First-principles data

Co₄MoZr in F4̄3m by r²SCAN → atomic volume 12.5 Å^3/atom
ordered GaP₀.₆As₀.₄ in C2 by LDA → atomic volume 20.7 Å^3/atom
CuMg2AlTe4 in I-42m by MACE-MPA-0 (machine-learned potential) → atomic volume 31.3 Å^3/atom
ordered MgSe₀.₅S₀.₅ in P3m1, 4/4 superlattice by GGA-PBEsol → atomic volume 24.3 Å^3/atom
In₄As₃Bi in P4̄3m by GGA-PBEsol → atomic volume 30.5 Å^3/atom
Hg₃SSe₂ in Cc by PET-MAD-S 1.6 (machine-learned potential) → atomic volume 28.5 Å^3/atom
Sn₃Pb₃SeS₅ in Cm, (100) plane strained biaxially by -0.75% by LDA → atomic volume 24.7 Å^3/atom
NaLaTiO4 in P4/nmm by PET-MAD-S 1.6 (machine-learned potential) → atomic volume 13.3 Å^3/atom
Ru5Pt3 in P-6m2 by GGA-PBEsol → atomic volume 14.0 Å^3/atom
Ag₃ScSr₂ in P4/mmm by PET-OMat-S (machine-learned potential) → atomic volume 26.7 Å^3/atom
PtAsS in Pmn2₁ by LDA → atomic volume 17.9 Å^3/atom
SiSn in P63mc by GFN1-xTB (tight binding) → atomic volume 27.5 Å^3/atom
MoScB₂ in Amm2 by LDA → atomic volume 11.0 Å^3/atom
Bi₂Al₅AsSb₂ in R3m by PET-OMAD-S (machine-learned potential) → atomic volume 28.9 Å^3/atom
InSc₂N₃ in Immm by GGA-PBEsol → atomic volume 11.6 Å^3/atom
RbCsHCl in R3m by r2SCAN+D3(BJ)-ATM → atomic volume 34.0 Å^3/atom
GaInAg₂Se₄ in I4̄2m by GGA-PBEsol → atomic volume 25.8 Å^3/atom
KBrI2 in P63/mmc by GGA-PBEsol → atomic volume 56.8 Å^3/atom
Ga₂Ni₄ScY in P6̄m2 by SevenNet-l3i5 (machine-learned potential) → atomic volume 15.5 Å^3/atom
AuAgBa₂Sb₂ in Pc, [100] axis strained uniaxially by +0.5% by GGA-PBEsol → atomic volume 30.5 Å^3/atom
SnSi₂ in I4₁/amd, (110) plane strained biaxially by -0.8% by r²SCAN → atomic volume 24.4 Å^3/atom
CaZn2SiAs in I4mm by HSE → atomic volume 19.4 Å^3/atom
Cu2CaSiS3Se in Cm by r²SCAN → atomic volume 20.4 Å^3/atom
SrMgZn2H8 in Cmmm by r²SCAN → atomic volume 11.0 Å^3/atom